Relaxed structures from a DFT study of Sn on Ga's site at the threading edge (a-type) dislocation in GaN (P63mc)

They can include metastable forms and reference structures, such as a clean host or a free molecule. Learned potentials proposed many of the starting structures, and made any amorphous part.

The defect in the dipole's cell (Ga339N340Sn, net moment 1 μB), relaxed in r2SCAN:
680
Lattice="27.1075 0 -0.0001 1.6682 27.6389 -0.0003 0 0 10.3674" pbc="T T T"
Ga 19.439 0.182 0.004
Ga 16.055 0.332 0.006
Ga 26.2 0.351 0
Ga 2.505 0.538 0
Ga 12.656 0.538 0.004
Ga 5.905 0.697 0.001
Ga 9.268 0.701 0.002
Ga 21.125 2.896 0
Ga 17.812 2.951 0
Ga 14.458 3.103 0
Ga 11.052 3.313 -0.001
Ga 7.595 3.468 0.001
Ga 14.953 8.587 -0.001
Ga 19.642 11.192 -0.001
Ga 16.612 11.34 -0.001
Ga 18.182 14.089 -0.001
Ga 15.198 14.301 -0.001
Ga 19.747 16.817 -0.001
Ga 16.78 17.06 0.002
Ga 13.779 17.255 0.003
Ga 10.729 17.383 0.001
Ga 21.308 19.586 0.012
Ga 18.446 19.797 0.005
Ga 15.425 19.987 0.007
Ga 12.334 20.116 0.004
Ga 9.203 20.176 0.001
Ga 20.678 22.294 0.01
Ga 17.348 22.644 0.011
Ga 14.09 22.805 0.005
Ga 7.604 22.911 -0.001
Ga 10.847 22.898 0.002
Ga 22.781 25.027 0.004
Ga 19.321 25.178 0.007
Ga 15.912 25.414 0.006
Ga 5.922 25.587 -0.001
Ga 9.244 25.636 0.001
Ga 12.56 25.575 0.003
N 21.16 8.385 1.947
N 24.296 8.408 1.946
N 18.034 8.454 1.948
N 27.409 8.527 1.944
N 14.947 8.604 1.947
N 3.337 8.747 1.937
N 11.935 8.817 1.935
N 6.163 9.156 1.891
N 9.12 9.203 1.885
N 19.646 11.203 1.94
N 22.709 11.165 1.937
N 25.764 11.254 1.935
N 16.62 11.362 1.943
N 1.657 11.473 1.935
N 13.628 11.567 1.939
N 4.589 11.786 1.922
N 10.695 11.841 1.922
N 7.636 11.934 1.917
N 21.187 13.935 1.927
N 24.221 13.966 1.922
N 18.197 14.117 1.939
N 27.2 14.201 1.931
N 15.214 14.329 1.942
N 3.059 14.475 1.93
N 12.234 14.544 1.936
N 6.1 14.638 1.93
N 9.184 14.659 1.932
N 22.705 16.619 1.888
N 19.766 16.851 1.933
N 25.651 16.912 1.922
N 16.795 17.09 1.944
N 1.512 17.189 1.93
N 13.792 17.277 1.944
N 4.554 17.358 1.935
N 7.642 17.425 1.939
N 10.736 17.396 1.941
N 24.056 19.567 1.892
N 18.475 19.827 1.943
N 26.979 19.893 1.92
N 15.437 20 1.95
N 2.936 20.062 1.936
N 12.339 20.122 1.949
N 6.06 20.157 1.943
N 9.205 20.177 1.947
N 24.752 22.454 1.949
N 19.439 0.162 1.973
N 22.79 0.164 1.968
N 16.057 0.304 1.971
N 26.195 0.312 1.964
N 2.501 0.501 1.964
N 12.659 0.505 1.969
N 5.903 0.673 1.97
N 9.268 0.679 1.972
N 17.812 2.931 1.965
N 21.124 2.878 1.963
N 24.444 2.918 1.962
N 0.711 3.055 1.962
N 14.458 3.076 1.966
N 4.13 3.251 1.968
N 11.052 3.279 1.97
N 7.594 3.457 1.982
N 19.514 5.633 1.958
N 22.766 5.619 1.956
N 16.251 5.725 1.96
N 26.041 5.685 1.957
N 2.26 5.839 1.961
N 12.942 5.891 1.963
N 5.677 6.111 1.974
N 9.53 6.166 1.973
N 21.399 19.602 1.95
N 20.872 22.387 1.998
N 17.408 22.618 1.973
N 28.143 22.669 1.953
N 4.338 22.823 1.952
N 14.106 22.79 1.962
N 7.602 22.898 1.955
N 10.85 22.887 1.958
N 22.78 25.029 1.981
N 19.327 25.164 1.976
N 26.246 25.206 1.963
N 2.552 25.405 1.959
N 15.919 25.38 1.97
N 5.918 25.561 1.961
N 9.243 25.616 1.964
N 12.563 25.551 1.966
Ga 22.715 18.375 2.537
Sn 22.879 21.28 2.492
Ga 19.458 2.019 2.594
Ga 22.788 2.019 2.592
Ga 16.104 2.151 2.594
Ga 26.159 2.151 2.592
Ga 2.457 2.337 2.595
Ga 12.714 2.348 2.597
Ga 5.891 2.529 2.599
Ga 9.295 2.538 2.599
Ga 21.136 4.723 2.592
Ga 17.861 4.777 2.592
Ga 24.416 4.761 2.591
Ga 0.631 4.889 2.592
Ga 14.555 4.916 2.592
Ga 4.022 5.084 2.597
Ga 11.172 5.119 2.596
Ga 7.583 5.319 2.635
Ga 19.576 7.475 2.593
Ga 22.735 7.459 2.591
Ga 25.893 7.523 2.591
Ga 16.438 7.565 2.594
Ga 1.907 7.662 2.593
Ga 13.347 7.715 2.594
Ga 4.935 7.875 2.594
Ga 10.346 7.923 2.592
Ga 21.168 10.219 2.591
Ga 24.263 10.242 2.589
Ga 18.088 10.291 2.593
Ga 15.055 10.449 2.592
Ga 27.33 10.364 2.589
Ga 3.229 10.587 2.587
Ga 12.064 10.657 2.587
Ga 6.148 10.951 2.587
Ga 9.146 10.987 2.586
Ga 19.647 13.027 2.59
Ga 22.713 12.986 2.585
Ga 25.772 13.079 2.584
Ga 16.642 13.203 2.59
Ga 1.657 13.312 2.584
Ga 13.656 13.41 2.589
Ga 4.621 13.599 2.587
Ga 10.681 13.65 2.59
Ga 7.647 13.731 2.588
Ga 21.181 15.737 2.585
Ga 24.25 15.769 2.574
Ga 18.208 15.952 2.586
Ga 27.215 16.035 2.579
Ga 15.234 16.173 2.592
Ga 3.078 16.302 2.584
Ga 12.232 16.37 2.592
Ga 6.113 16.456 2.588
Ga 9.182 16.476 2.59
Ga 19.857 18.681 2.579
Ga 25.608 18.741 2.578
Ga 16.895 18.931 2.597
Ga 1.454 19.025 2.581
Ga 13.852 19.111 2.594
Ga 4.522 19.186 2.586
Ga 10.758 19.224 2.592
Ga 7.637 19.252 2.589
Ga 19.005 21.601 2.58
Ga 26.543 21.68 2.573
Ga 15.694 21.82 2.589
Ga 2.735 21.882 2.58
Ga 5.99 21.986 2.586
Ga 9.222 22.008 2.589
Ga 12.449 21.952 2.591
Ga 21.008 24.234 2.587
Ga 24.569 24.283 2.587
Ga 17.561 24.447 2.598
Ga 28.006 24.493 2.584
Ga 14.198 24.625 2.594
Ga 4.271 24.654 2.587
Ga 7.591 24.734 2.59
Ga 10.887 24.724 2.592
Ga 22.782 26.906 2.595
Ga 19.383 27.02 2.591
Ga 26.194 27.048 2.591
Ga 2.502 27.238 2.591
Ga 15.981 27.22 2.596
Ga 5.901 27.403 2.592
Ga 12.598 27.396 2.595
Ga 9.253 27.462 2.594
Ga 7.655 8.447 2.716
N 21.137 4.737 4.55
N 24.415 4.778 4.549
N 0.626 4.913 4.55
N 19.579 7.474 4.54
N 22.734 7.46 4.539
N 25.886 7.523 4.536
N 16.447 7.559 4.539
N 1.891 7.655 4.532
N 13.369 7.701 4.532
N 4.905 7.852 4.523
N 10.386 7.895 4.52
N 7.662 8.153 4.51
N 21.167 10.21 4.533
N 24.267 10.233 4.531
N 18.083 10.276 4.535
N 27.339 10.348 4.529
N 15.049 10.426 4.534
N 3.242 10.567 4.526
N 12.057 10.636 4.527
N 6.166 10.905 4.505
N 9.135 10.946 4.502
N 19.638 13.01 4.527
N 22.716 12.973 4.523
N 25.786 13.064 4.521
N 16.623 13.174 4.531
N 1.677 13.29 4.524
N 13.639 13.386 4.532
N 4.64 13.573 4.519
N 10.667 13.626 4.522
N 7.65 13.71 4.516
N 21.178 15.722 4.515
N 24.257 15.757 4.505
N 18.176 15.909 4.523
N 27.23 16.014 4.517
N 15.217 16.147 4.535
N 3.093 16.282 4.524
N 6.12 16.44 4.526
N 12.219 16.35 4.532
N 9.178 16.461 4.528
N 22.706 18.388 4.457
N 19.779 18.606 4.5
N 25.6 18.717 4.505
N 16.88 18.909 4.539
N 1.453 19.007 4.525
N 13.844 19.096 4.541
N 4.523 19.176 4.532
N 7.636 19.245 4.535
N 10.754 19.216 4.538
N 18.958 21.609 4.543
N 26.564 21.698 4.535
N 2.739 21.89 4.54
N 5.99 21.993 4.543
N 9.222 22.014 4.546
N 12.447 21.956 4.55
N 28.005 24.526 4.549
N 4.271 24.679 4.55
N 19.458 2.041 4.559
N 22.79 2.04 4.557
N 16.102 2.182 4.557
N 26.16 2.184 4.554
N 2.459 2.372 4.558
N 12.713 2.379 4.561
N 5.893 2.554 4.568
N 9.293 2.561 4.569
N 17.864 4.791 4.551
N 14.562 4.935 4.552
N 4.019 5.113 4.559
N 11.178 5.143 4.56
N 7.589 5.33 4.593
N 23.279 21.312 4.554
N 15.683 21.822 4.552
N 20.992 24.251 4.565
N 24.564 24.31 4.559
N 17.558 24.475 4.567
N 14.196 24.645 4.558
N 10.886 24.74 4.554
N 7.592 24.752 4.552
N 22.777 26.921 4.57
N 19.378 27.062 4.559
N 26.195 27.082 4.556
N 2.504 27.274 4.554
N 15.978 27.253 4.561
N 5.904 27.431 4.557
N 12.595 27.422 4.561
N 9.254 27.485 4.56
Ga 24.017 19.598 5.121
Ga 24.775 22.449 5.123
Ga 19.439 0.192 5.189
Ga 22.792 0.191 5.185
Ga 16.047 0.347 5.191
Ga 26.197 0.348 5.183
Ga 2.503 0.536 5.184
Ga 12.654 0.539 5.188
Ga 5.904 0.696 5.184
Ga 9.268 0.7 5.186
Ga 21.126 2.899 5.183
Ga 24.446 2.943 5.182
Ga 17.811 2.955 5.184
Ga 0.711 3.087 5.182
Ga 14.456 3.107 5.184
Ga 4.131 3.286 5.182
Ga 11.051 3.313 5.183
Ga 7.594 3.468 5.184
Ga 19.516 5.642 5.181
Ga 22.766 5.63 5.18
Ga 16.256 5.734 5.179
Ga 26.037 5.699 5.178
Ga 2.253 5.854 5.174
Ga 12.948 5.902 5.173
Ga 5.679 6.136 5.171
Ga 9.525 6.198 5.169
Ga 18.036 8.445 5.183
Ga 21.16 8.381 5.182
Ga 24.295 8.404 5.181
Ga 27.406 8.517 5.181
Ga 14.953 8.587 5.182
Ga 3.332 8.728 5.18
Ga 11.946 8.795 5.179
Ga 6.2 9.099 5.161
Ga 9.096 9.148 5.157
Ga 19.641 11.188 5.184
Ga 22.712 11.154 5.181
Ga 25.773 11.242 5.18
Ga 16.61 11.338 5.183
Ga 1.67 11.453 5.177
Ga 13.62 11.542 5.18
Ga 4.613 11.757 5.174
Ga 10.678 11.812 5.175
Ga 7.64 11.909 5.173
Ga 21.185 13.92 5.182
Ga 24.23 13.954 5.178
Ga 18.177 14.081 5.183
Ga 27.218 14.181 5.173
Ga 15.198 14.302 5.182
Ga 3.08 14.452 5.176
Ga 12.218 14.521 5.182
Ga 6.11 14.622 5.177
Ga 9.179 14.643 5.179
Ga 22.716 16.625 5.181
Ga 19.728 16.78 5.187
Ga 25.659 16.894 5.165
Ga 16.779 17.061 5.187
Ga 1.523 17.168 5.174
Ga 4.561 17.344 5.179
Ga 13.779 17.256 5.187
Ga 7.643 17.415 5.181
Ga 10.728 17.383 5.184
Ga 18.464 19.794 5.206
Ga 26.961 19.878 5.171
Ga 15.431 19.985 5.193
Ga 2.929 20.055 5.177
Ga 12.336 20.116 5.187
Ga 6.057 20.156 5.181
Ga 9.203 20.175 5.184
Ga 17.355 22.64 5.197
Ga 28.151 22.689 5.162
Ga 4.339 22.839 5.177
Ga 14.097 22.803 5.188
Ga 7.601 22.91 5.181
Ga 10.849 22.897 5.184
Ga 22.779 25.047 5.204
Ga 19.297 25.238 5.212
Ga 26.246 25.239 5.183
Ga 2.553 25.438 5.181
Ga 15.909 25.415 5.193
Ga 5.92 25.585 5.182
Ga 9.243 25.635 5.185
Ga 12.56 25.574 5.187
Ga 21.314 19.273 5.325
Ga 20.502 22.539 5.328
N 24.082 19.558 7.049
N 26.196 0.315 7.147
N 2.502 0.503 7.147
N 17.812 2.933 7.149
N 21.125 2.879 7.147
N 24.443 2.917 7.146
N 0.711 3.056 7.146
N 14.454 3.082 7.149
N 19.515 5.634 7.141
N 22.766 5.619 7.14
N 16.251 5.725 7.144
N 26.04 5.685 7.141
N 2.259 5.84 7.145
N 12.94 5.893 7.147
N 21.16 8.386 7.131
N 24.295 8.409 7.129
N 18.034 8.454 7.132
N 27.408 8.528 7.128
N 14.946 8.603 7.131
N 3.337 8.747 7.12
N 11.934 8.817 7.119
N 6.163 9.155 7.074
N 9.12 9.203 7.069
N 19.647 11.205 7.124
N 22.709 11.168 7.121
N 25.763 11.257 7.119
N 16.618 11.358 7.126
N 1.658 11.471 7.118
N 13.627 11.565 7.123
N 4.589 11.785 7.105
N 10.694 11.84 7.105
N 7.636 11.933 7.1
N 21.189 13.944 7.112
N 24.218 13.975 7.109
N 18.189 14.106 7.122
N 27.202 14.196 7.112
N 15.21 14.325 7.125
N 3.06 14.473 7.114
N 12.232 14.542 7.12
N 6.1 14.637 7.113
N 9.183 14.658 7.115
N 22.707 16.668 7.096
N 19.735 16.827 7.114
N 25.659 16.897 7.097
N 16.783 17.083 7.127
N 1.514 17.186 7.115
N 13.784 17.275 7.127
N 4.555 17.356 7.119
N 7.642 17.424 7.122
N 10.732 17.395 7.125
N 21.308 19.546 7.119
N 18.429 19.825 7.13
N 26.994 19.892 7.109
N 15.413 20.001 7.133
N 2.944 20.063 7.119
N 12.329 20.123 7.132
N 6.062 20.158 7.126
N 9.202 20.178 7.13
N 24.888 22.467 7.097
N 17.334 22.625 7.146
N 28.192 22.684 7.12
N 4.352 22.827 7.132
N 14.083 22.795 7.143
N 7.604 22.9 7.137
N 10.844 22.889 7.14
N 26.254 25.21 7.147
N 2.559 25.411 7.141
N 5.92 25.564 7.144
N 9.242 25.618 7.147
N 12.558 25.555 7.149
N 19.438 0.164 7.157
N 22.786 0.159 7.154
N 16.048 0.32 7.155
N 12.655 0.51 7.153
N 5.904 0.674 7.153
N 9.267 0.681 7.156
N 4.13 3.252 7.151
N 11.05 3.281 7.153
N 7.593 3.458 7.166
N 5.677 6.112 7.157
N 9.529 6.167 7.156
N 20.555 22.456 7.159
N 22.771 25.002 7.174
N 19.297 25.209 7.171
N 15.906 25.39 7.153
Ga 25.63 18.71 7.747
Ga 19.46 2.018 7.778
Ga 22.786 2.015 7.776
Ga 16.1 2.159 7.78
Ga 26.159 2.152 7.776
Ga 2.458 2.339 7.779
Ga 12.712 2.351 7.781
Ga 5.891 2.53 7.783
Ga 9.294 2.54 7.783
Ga 21.136 4.723 7.776
Ga 17.862 4.777 7.776
Ga 24.416 4.76 7.774
Ga 0.63 4.89 7.775
Ga 14.554 4.919 7.776
Ga 4.022 5.085 7.781
Ga 11.171 5.12 7.78
Ga 7.583 5.32 7.819
Ga 19.576 7.475 7.777
Ga 22.735 7.46 7.775
Ga 25.892 7.523 7.775
Ga 16.438 7.565 7.777
Ga 1.906 7.662 7.776
Ga 13.346 7.716 7.778
Ga 4.935 7.875 7.778
Ga 10.345 7.924 7.776
Ga 21.169 10.221 7.775
Ga 24.262 10.243 7.773
Ga 18.088 10.292 7.777
Ga 15.054 10.446 7.776
Ga 27.329 10.365 7.773
Ga 3.23 10.585 7.77
Ga 12.062 10.656 7.771
Ga 6.148 10.95 7.77
Ga 9.146 10.987 7.769
Ga 19.649 13.031 7.774
Ga 22.712 12.991 7.77
Ga 25.769 13.084 7.768
Ga 16.637 13.197 7.776
Ga 1.658 13.309 7.767
Ga 13.653 13.408 7.773
Ga 4.621 13.598 7.771
Ga 10.679 13.649 7.773
Ga 7.646 13.731 7.772
Ga 21.181 15.755 7.765
Ga 24.241 15.786 7.764
Ga 18.192 15.937 7.778
Ga 27.22 16.026 7.763
Ga 15.225 16.168 7.776
Ga 3.081 16.3 7.769
Ga 12.227 16.368 7.776
Ga 6.114 16.454 7.772
Ga 9.18 16.475 7.774
Ga 22.681 18.464 7.761
Ga 19.805 18.663 7.784
Ga 16.866 18.926 7.779
Ga 1.467 19.019 7.766
Ga 13.837 19.108 7.778
Ga 4.527 19.184 7.77
Ga 10.752 19.223 7.775
Ga 7.637 19.251 7.773
Ga 18.931 21.617 7.777
Ga 26.648 21.697 7.755
Ga 15.661 21.824 7.775
Ga 2.762 21.884 7.763
Ga 5.996 21.987 7.769
Ga 9.22 22.009 7.773
Ga 12.437 21.953 7.774
Ga 20.967 24.189 7.801
Ga 24.582 24.278 7.77
Ga 17.548 24.449 7.776
Ga 28.018 24.502 7.768
Ga 14.191 24.627 7.777
Ga 4.275 24.657 7.77
Ga 7.592 24.735 7.773
Ga 10.884 24.725 7.775
Ga 22.774 26.89 7.778
Ga 19.374 27.036 7.786
Ga 26.195 27.05 7.774
Ga 2.505 27.242 7.774
Ga 15.977 27.226 7.78
Ga 5.902 27.405 7.775
Ga 12.596 27.399 7.779
Ga 9.253 27.464 7.777
Ga 7.655 8.447 7.9
Ga 23.663 21.212 7.855
N 19.458 2.034 9.743
N 22.788 2.038 9.741
N 16.105 2.174 9.744
N 26.161 2.186 9.737
N 2.46 2.374 9.741
N 12.713 2.378 9.745
N 21.137 4.735 9.734
N 17.865 4.789 9.735
N 24.415 4.778 9.733
N 0.626 4.914 9.733
N 14.563 4.933 9.736
N 4.019 5.113 9.743
N 11.178 5.143 9.744
N 19.579 7.473 9.724
N 22.734 7.46 9.723
N 25.886 7.523 9.72
N 16.448 7.558 9.722
N 1.891 7.655 9.715
N 13.37 7.7 9.717
N 4.906 7.852 9.707
N 10.386 7.894 9.704
N 7.662 8.153 9.694
N 21.168 10.211 9.717
N 24.266 10.234 9.715
N 18.084 10.277 9.718
N 15.05 10.426 9.718
N 27.337 10.35 9.713
N 3.242 10.566 9.71
N 12.057 10.635 9.711
N 6.166 10.905 9.689
N 9.135 10.946 9.686
N 19.64 13.013 9.711
N 22.715 12.977 9.707
N 25.781 13.069 9.706
N 16.626 13.176 9.717
N 1.678 13.287 9.708
N 13.64 13.385 9.716
N 4.641 13.573 9.703
N 10.668 13.625 9.706
N 7.65 13.709 9.7
N 21.175 15.73 9.693
N 24.246 15.775 9.692
N 18.187 15.918 9.716
N 27.235 16.005 9.702
N 15.216 16.145 9.72
N 3.096 16.279 9.708
N 12.218 16.349 9.717
N 6.122 16.439 9.71
N 9.179 16.461 9.712
N 22.674 18.451 9.674
N 19.791 18.626 9.712
N 25.632 18.693 9.676
N 16.864 18.901 9.723
N 1.468 19.003 9.708
N 13.838 19.094 9.726
N 4.529 19.175 9.715
N 7.638 19.244 9.719
N 10.752 19.215 9.723
N 23.527 21.29 9.714
N 26.629 21.705 9.722
N 15.663 21.825 9.742
N 2.758 21.892 9.725
N 5.996 21.994 9.727
N 9.221 22.014 9.73
N 12.441 21.956 9.735
N 24.588 24.314 9.738
N 17.551 24.475 9.748
N 28.016 24.529 9.733
N 14.194 24.647 9.743
N 4.276 24.68 9.734
N 10.886 24.741 9.738
N 7.593 24.753 9.736
N 26.199 27.088 9.739
N 2.507 27.278 9.738
N 15.978 27.253 9.746
N 5.905 27.432 9.741
N 12.595 27.423 9.745
N 9.254 27.485 9.743
N 5.893 2.554 9.752
N 9.294 2.561 9.753
N 7.59 5.331 9.777
N 18.877 21.615 9.751
N 21.003 24.171 9.775
N 22.776 26.908 9.751
N 19.386 27.035 9.755
Ga 6.2 9.099 10.345
Ga 9.096 9.147 10.341
Ga 22.695 16.67 10.338
Ga 24.068 19.551 10.343
Ga 22.791 0.187 10.366
Ga 24.446 2.942 10.365
Ga 0.712 3.088 10.365
Ga 4.131 3.287 10.366
Ga 19.516 5.642 10.365
Ga 22.766 5.629 10.364
Ga 16.257 5.733 10.363
Ga 26.037 5.699 10.361
Ga 2.253 5.854 10.358
Ga 12.949 5.9 10.357
Ga 5.679 6.136 10.355
Ga 9.525 6.198 10.353
Ga 18.036 8.446 10.366
Ga 21.16 8.382 10.365
Ga 24.295 8.405 10.364
Ga 27.405 8.518 10.364
Ga 3.332 8.727 10.364
Ga 11.946 8.794 10.363
Ga 22.711 11.157 10.364
Ga 25.771 11.245 10.362
Ga 1.67 11.451 10.361
Ga 13.621 11.542 10.364
Ga 4.613 11.757 10.357
Ga 10.678 11.812 10.359
Ga 7.64 11.909 10.357
Ga 21.186 13.931 10.362
Ga 24.225 13.966 10.358
Ga 27.219 14.176 10.359
Ga 3.08 14.45 10.36
Ga 12.218 14.52 10.366
Ga 6.11 14.621 10.361
Ga 9.179 14.642 10.363
Ga 25.667 16.884 10.355
Ga 1.526 17.166 10.358
Ga 4.562 17.343 10.363
Ga 7.643 17.415 10.365
Ga 26.978 19.875 10.351
Ga 2.937 20.055 10.362
Ga 6.061 20.156 10.365
Ga 24.872 22.477 10.361
Ga 28.182 22.694 10.363
Ga 4.348 22.841 10.364
Ga 26.256 25.248 10.364
Ga 2.558 25.442 10.365
